DFT results

Ti4NbN5 in R-3m, -0.8% uniaxial strain along [0001] | DFT-PBEsol | D(E) averaged from about 0.2 eV below to about 0.2 eV above EF: 0.431 states/eV per atom | strain-induced change in total energy: 0.733 meV per atom | tension-positive uniaxial stress: -2.890 GPa